bilayer of α-In2Se3-type In2S3 (fourfold side up) on α-In2Se3-type In2S3 (fourfold side down) midway between AbBcA BaCcB and AbBcA CbAaC stacking, site letters run upward, cations lowercase and anions uppercase, external field D/ε0 measured along the upward surface normal, nuclei fixed
functional: rev-vdW-DF2
remark: not checked against measurements
energy relative to AbBcA BaCcB stacking at -2 V/nm: 22.12 meV per unit cell
energy relative to AbBcA BaCcB stacking at -1 V/nm: 22.25 meV per unit cell
energy relative to AbBcA BaCcB stacking at -0.4 V/nm: 22.31 meV per unit cell
energy relative to AbBcA BaCcB stacking at 0 V/nm: 22.35 meV per unit cell
energy relative to AbBcA BaCcB stacking at 0.4 V/nm: 22.38 meV per unit cell
energy relative to AbBcA BaCcB stacking at 1 V/nm: 22.41 meV per unit cell

sodium–gold neutral-atom pair in isolation, lowest state found, classical two-body scattering using the repulsive portion of V(R), COM collision energy
functional: scalar-relativistic CCSD(T)
remark: not checked against measurements; less sure, as one determinant describes the pair poorly
MTCS at 100 eV: 3.81 Å²
MTCS at 300 eV: 2.29 Å²
MTCS at 1000 eV: 1.18 Å²

magnesium–bismuth neutral-atom pair in isolation, zero of energy at infinitely separated atoms, lowest electronic state obtained
functional: scalar-relativistic MP2
remark: not checked against measurements
V(r = 0.7 Å): 515.9 eV
V(r = 0.8 Å): 326.3 eV
V(r = 0.9 Å): 206.8 eV

surface reaction RhCl₂* → RhCl* + Cl* on the Si-terminated MnP-type RhSi(011) surface (axes b < a < c)
functional: optB88-vdW//rev-vdW-DF2
remark: this method puts whole depositions too far uphill
surface reaction energy ΔE, each adsorbate in its own cell: -0.46 eV

an adlayer of Cp on Ru(0001), 1.02 nm² cell
functional: RPBE//rev-vdW-DF2
remark: not checked against measurements
mean formation energy per adsorbate at 1.0 per nm², against CH₄(g) and H₂(g): 5.51 eV
mean formation energy per adsorbate at 2.0 per nm², against CH₄(g) and H₂(g): 5.69 eV
mean formation energy per adsorbate at 2.9 per nm², against CH₄(g) and H₂(g): 5.93 eV
mean formation energy per adsorbate at 3.9 per nm², against CH₄(g) and H₂(g): 6.40 eV

native copper oxide modeled as Cu₂O(100) with 5.6 bridging OH nm⁻², MoOCl4 adsorbed, 10 Pa gas pressure, 1.43 nm² cell
functional: transition-state theory on rev-vdW-DF2//r2SCAN+rVV10
remark: not checked against measurements; an electron probably moves on adsorption
log10 of the fractional coverage of physisorbed or chemisorbed intact molecules in equilibrium with the gas at 250 °C, not counting reactions: 0.0

the reaction cyclo[CH2CH2CH2CH2CH2CH2CH2CH2]* → cyclo[CH2CH2CH2CH2CH2CH2CH2CH]* + H* on Ir(211)
functional: harmonic transition-state theory on RPBE//rev-vdW-DF2
log10 of the site-normalized backward rate constant in s⁻¹ at unit coverages, 300 °C: 5.6
log10 of the reaction probability per gas-surface collision at 300 °C: -9.4

non-crystalline In-Zn oxide of metal composition In:Zn = 1:2, Zn atom (bonded to 5 O; to 4 O without the defect; 2.74 Å from the defect) at interstitial H (charge -1; as a hydroxyl; nearest metals Zn at 2.3 Å, Zn at 2.6 Å, Zn at 2.6 Å, Zn at 2.6 Å and Zn at 2.7 Å)
functional: DFT (r2SCAN)
remark: not checked against measurements; a learned potential made the glass; it may ionize in a larger cell; metals trap two of the electrons, and in HSE06 such forms are almost never as stable as charge +1; without the cell's charged background, about 0.2 eV higher per unit of positive charge; with the core hole its sign may differ
initial-state Zn 1s core-level shift (CLS) from the mean Zn binding energy in the defect-free film: -0.19 eV
Zn 1s binding energy shift in the initial-state approximation, relative to the same atom without the defect: -0.39 eV

Mn-segregated Cu(111)/wz-AlN(0001) coincidence interface, Al-terminated, area per solute 0.72 nm², supercell with 13:9 surface cells, rotation angle 13.9°, in-plane strains in AlN of -2.2% and -2.2%
functional: RPBE
remark: the same calculation in r2SCAN missed its lab check; an idealized interface, with no sites tried inside the AlN; the host has moments that may be an artifact; the conductor would break within itself first
Rice-Wang ΔW_sep per solute, solute retained on the cleaved Cu surface (< 0 embrittling): 0.14 eV

Al(iPr-amd) adsorbed on Cu(111), iPr-amd: N,N'-diisopropylacetamidinate
functional: rev-vdW-DF2
remark: this method missed its lab check
E_form using solid Al and CH₄, NH₃ and H₂ gases as references: 4.45 eV

carbon-doped oxide (SiCOH) with one CH3 per Si (amorphous Si₂₂C₂₂O₃₃H₆₆ model), one He atom, at the migration bottleneck of one glass model, centred 1.33 Å from the nearest atom before gas insertion, tightest contact 2.20 Å from guest He to host H
functional: PBE0-D3(BJ) on r2SCAN+rVV10 geometries
remark: not checked against measurements; the glass is a bond-switching model
energy barrier for permeation from the gas phase to the highest saddle point on the most favourable path through the glass: 0.19 eV
migration barrier from the lowest-energy site to the highest saddle point on the most favorable path through the glass: 0.23 eV

the aqueous cleavage of the Si-N bond of Si(NH2)2(OH)-NH2 (a cluster model of silicon nitride) by HF2⁻, 3 further explicit waters, etchant at 1 mol/L, associative path
functional: DLPNO-CCSD(T)/CBS//B3LYP-D4 plus ωB97M-V/SMD solvation
remark: this method missed its lab check; ωB97M-V's Si-N barriers are far below those from measured etch rates
Gibbs free energy of activation ΔG‡ at 25 °C for the greatest climb from the reactants or any previously reached minimum: 40.4 kJ/mol
log10 of the per-bond transition state theory rate in s⁻¹ at 25 °C in 1 M etchant: 5.7

electron-induced dipolar dissociation of gaseous Ta(OH)₂ into Ta(OH)⁺ and OH⁻
functional: B2GP-PLYP-D3(BJ)//ωB97X-D3(BJ)
remark: not checked against measurements; a ground state's spin is unsure; spin-contaminated
thermochemical reaction threshold ΔE(0 K): 11.00 eV

a free-standing (-101) film of 12 cation layers cut from monoclinic (P21/c) ZrO2, bare
functional: r2SCAN+rVV10
remark: not checked against measurements
mean cation Bader charge Q_B in cation layer 1 from the surface, averaged over the upper and lower faces: 2.59 e
mean cation Bader charge Q_B in cation layer 2 from the surface, averaged over the upper and lower faces: 2.66 e
mean cation Bader charge Q_B in cation layer 3 from the surface, averaged over the upper and lower faces: 2.67 e
mean cation Bader charge Q_B in cation layer 4 from the surface, averaged over the upper and lower faces: 2.68 e
mean cation Bader charge Q_B in cation layer 5 from the surface, averaged over the upper and lower faces: 2.67 e
mean cation Bader charge Q_B in cation layer 6 from the surface, averaged over the upper and lower faces: 2.67 e

amorphous Al₂O₃ surface at a coverage of 7.2 OH per nm², C atom (in C6H19AlN3; bonded to 3 H and N; C-N 1.45 Å; one of 4 alike) of reacted Al(NMe2)3 (turned into C6H19AlN3 (with H from the slab, on Al and O)), surface concentration Γ = 0.90 nm⁻²
functional: r2SCAN ΔSCF on r2SCAN+rVV10 geometries
remark: not checked against measurements; one small patch, and a learned potential made the glass; the surface is metastable, as it has a lower form; other products may be lower
ΔE_B(C 1s) relative to C bonded to 3 H and N in Al(NMe2)3(g): 0.15 eV
initial-state part of the C 1s shift (relative to C bonded to 3 H and N in gaseous Al(NMe2)3): 0.89 eV
final-state (screening) part of the C 1s shift (relative to C bonded to 3 H and N in gaseous Al(NMe2)3): -0.74 eV

MoCl5 adsorbed on hydroxylated anatase TiO2(001), with 4.7 terminal OH per nm², coverage 0.78 per nm², intact
functional: r2SCAN+rVV10
remark: not checked against measurements; the real surface's reconstruction is left out
adsorption energy (negative if bound): -1.38 eV

wurtzite Al0.75Sc0.25N with Gd on 8.33% of the cation sites, stress-free, one quasi-random Al32Sc12Gd4N48 cell, single domain
functional: DFT-PBEsol
remark: not checked against measurements
elastic constant C11: 274 GPa
elastic constant C12: 144 GPa
elastic constant C13: 125 GPa
elastic constant C33: 206 GPa
elastic constant C44: 87 GPa

wurtzite AlN alloyed with B and Lu at 8.33% and 8.33% of the cation sites, respectively, stress-free, one Al₄₀B₄Lu₄N₄₈ SQS, homogeneous ferroelectric reversal along the path through the layered-hexagonal nonpolar reference
functional: DFT (LDA)
remark: not checked against measurements
ΔE_sw (switching barrier): 231.1 meV per formula unit
ΔE(reversed − initial), same dopant site occupancy: -10.2 meV per formula unit
half of the polarisation reversal 2P_s along the c-axis: 133.6 μC/cm²

free-standing (111)-cut slab of CaF₂-type CeO₂ (Fm-3m) containing 5 cation planes, 5 H₂O adsorbed on each surface per 51 Å² cell
functional: r2SCAN+rVV10
remark: not checked against measurements
energy relative to the bulk cubic (fluorite, Fm-3m) phase and free H2O at 0 K: -94.7 meV per cation

zinc-blende indium(III) arsenide in #216, lithium dopant on an indium site, q = -2, defect density 1×10²⁰ cm⁻³, without phonon-carrier scattering
functional: r2SCAN + T-matrix and Boltzmann transport
remark: this method missed its lab check on dopants that give free carriers; the change in the bonds probably reaches beyond the atoms calculated; the host's gap nearly or wholly closes in this functional
κ_lat at 300 K with the defects modeled as pure mass disorder: 18.6 W/m·K

Y/h-BN free-standing monolayer with a pentagon-heptagon grain boundary, tilt angle 21.8°, homoelemental B-B bonds (one Y atom), saddle-point geometry for through-sheet diffusion
functional: r2SCAN+rVV10
atom height above the monolayer mid-plane: -0.19 Å
q_Bader(Y): 1.89 e
m_Hirshfeld(Y): 0.27 μ_B
net spin magnetization: 1 μ_B
minimum Y–N separation: 2.07 Å
minimum Y–B separation: 2.46 Å

gaseous [BPh3]2
functional: PBE0-D3(BJ)
dipole moment μ: 0.00 D
HOMO level: -6.98 eV
theoretical HOMO–LUMO gap: 4.94 eV
ZPVE: 1467.7 kJ/mol
S°(298 K): 788 J/(mol K)
harmonic vibrational frequency of the most intense IR band: 1286 1/cm

IrSi in Pnma, (001) surface, outer planes as cut: Ir/Si/Si/Ir at depths of 0.0/0.9/1.7/2.6 Å, axes: 5.6 × 3.3 × 6.3 Å
functional: r2SCAN+rVV10//rev-vdW-DF2
remark: not checked against measurements
γ_surf: 3.24 J m⁻²

a-SiO₂ with a surface OH coverage of 4.1 per nm², reaction O-[C6H12BO2]* + MoO2Cl2 → O-MoOCl2(O[C6H12BO2])* at a full inhibitor layer of pinacolborane (bound by HBpin + H* → BC6H12O2* + H2; 2.8 per nm²), 10 Pa gas pressure, 1.45 nm² cell
functional: transition-state theory on rev-vdW-DF2//r2SCAN+rVV10
remark: not checked against measurements; an unconfirmed saddle; one patch of a glass that a learned potential made; the reference layer relaxed to a lower form; the slab has a lower form; with estimated vibrations
activation energy for reaction out of the adsorbed state from the Arrhenius equation at 400 °C: 1.16 eV
lg(k/s⁻¹) for the reaction starting from the adsorbed state, 400 °C: 3.7
log10 k_r (reverse reaction, k_r in s⁻¹) at 400 °C: 7.3
lg(r_f / s⁻¹) per site, reverse reaction excluded, T = 400 °C: -6.8